[MACE-MPA-0 (machine-learned potential)] Y2MnTiO6 (P4/mmm) (remark: without LO-TO splitting): highest zone-center phonon = 694 cm-1
[r2SCAN] GaInAl2O6 (P-3m1): hole mass (harmonic mean over directions) = 1.494 m_e